PBE+D3(BJ) gives a neutral selenium self-interstitial in ordered GaTe0.5Se0.5 [P-6m2] (32-atom host supercell, chemical potentials taken from the elemental phases) a formation energy E_f of 1.6 eV.
PBE predicts that a neutral aluminum vacancy defect (site 2 of 6) in Al6PAs3Sb2 [Cm] (36-atom host supercell, chemical potentials taken from the elemental phases) has a formation energy E_f of 3.5 eV.